Formula & Symmetry & System & Method & Result \\
\hline
(1 0 0) InSb(P$_{2}$O$_{7}$)$_{2}$ surface & Pna2$_{1}$, orthorhombic & terminated by O over O, a half layer of O and O & DFT-r2SCAN & E − E$_{VBM}$ of occupied surface states 1.96 eV; lowest empty surface level below the bottom of the conduction band 0.97 eV; tensile surface stress τ averaged over in-plane directions 1.3 N/m \\
(11$\bar{2}$3) huntite-type LaSc$_{3}$(BO$_{3}$)$_{4}$ surface & - & terminated by O over 2 O and B, from the bulk band edges & DFT-HSE06 & EA 0.92 eV \\
monoclinic HfO2 & P21/c & La on Hf's site next to interstitial H & DFT-HSE06 & E$_{b}$ (positive = bound) for (La$_\text{Hf}$–H$_\text{i}$)[+1] formed from La$_\text{Hf}$[0] + H$_\text{i}$[+1] 0.20 eV; E$_{b}$ (positive = bound) for (La$_\text{Hf}$–H$_\text{i}$)[0] formed from La$_\text{Hf}$[-1] + H$_\text{i}$[+1] 0.43 eV; E$_{b}$ (positive = bound) for (La$_\text{Hf}$–H$_\text{i}$)[-2] formed from La$_\text{Hf}$[-1] + H$_\text{i}$[-1] 0.17 eV \\
(0 1 0) SrAl$_{2}$S$_{4}$ surface & Fddd, orthorhombic & terminated by S over 2 Sr, from the bulk band edges & DFT-r2SCAN & EA 1.37 eV \\